Calculated properties

1. Al(N(CH3)2)Cp adsorbed on Al-terminated Ni2Al3(10-11): rev-vdW-DF2 Al-C bond length of the adsorbed species 2.00 Å